DFT-r2SCAN predicts that near-interface H interstitial in the o-HfO2(100)/a-Al2O3 stack (0.7 Å into the orthorhombic HfO2 from interface 1, bonded to 1 O at charge +1, bonded to 2 Hf at charge -1) (remark: one site in one model; shallow levels aren't counted; its depth differs with its charge) has a stable charge with the Fermi level at the VBM of orthorhombic HfO2 of 1 e and a stable charge with the Fermi level at the CBM of orthorhombic HfO2 of -1 e.

DFT-PBEsol gives the band of the O-H stretch of hydrogen-bonded OH bonded to Hf and Si (one mode per cell) at the reacting site before the step O-HfCl3* + O → O-HfOCl2* + Cl (earlier: HfCl4 binds at O-H and loses Cl as HCl) on OH-terminated α-cristobalite SiO2(101) with 4.9 single Si-OH groups per nm² (1.6 nm² cell) (remark: not checked against measurements; rough, from few k-points) an infrared intensity (per cell, summed over both in-plane directions) of 840 km/mol.

PBE0-D3(BJ) on r²SCAN+rVV10 geometries predicts that the reaction La-O + HBr → La-Br + H-O of one molecule with one La-O bond in La2O3 glass (at one 2.36 Å bond picked for a low product, with the attacked La bonded to 6 O, and the leaving O to 3 La at angles of 105° and 114° to the bond) (remark: a learned potential made the glass) has a calculated gap of the cell at Γ (before the molecule comes) of 5.41 eV.

r²SCAN+rVV10 gives Al/Nb co-doped tetragonal HfO2 (P42/nmc) with 6.25% Al and 6.25% Nb on the cation sites (clamped to the polar phase's (001) plane at 0% biaxial strain, in its own lowest orientation, one quasi-random Hf28Al2Nb2O64 cell) (remark: this method missed its lab check; the tetragonal cell is distorted, and is tetragonal only on average) an energy relative to the polar Pca21 film of 32.8 meV per formula unit.